Within hybrid DFT (HSE06), BiAgSCl₂ (Cmcm) is found to have a formation energy per atom of -0.7 eV atom⁻¹.